bare Mo(110) surface versus a methylated amorphous SiO2 surface used to model SiOCH, with 2.8 Si-CH3 and 1.4 OH per nm², initial uptake of MoO2Cl2 after the inhibitor (dimethylamino)trimethylsilane (100 Pa; a full layer wherever it stays), precursor gas at 10 Pa
functional: transition-state theory on r²SCAN+rVV10 (no better than guessing on published processes)
remark: this method missed its lab check on sticking probabilities; first steps on ideal surfaces, not a film's selectivity; one patch of a glass that a learned potential made; the slab may have a lower form; this approach missed its lab check on selectivity; uptake on Mo(110) may be too high
log10 of the uptake rate ratio of Mo(110) to SiOCH at 250 °C: 10.1
log10 of the uptake rate ratio of Mo(110) to SiOCH at 400 °C: 8.8
log10 of the uptake rate ratio of Mo(110) to SiOCH at 550 °C: 7.9